Computed values

Zn4Co3Rh in P4/mmm, on the lattice of RhPt3Zn4 by HSE06 hybrid DFT (remark: doubtful: the cell isn't fully relaxed) → net spin moment 0.6 Bohr magnetons per atom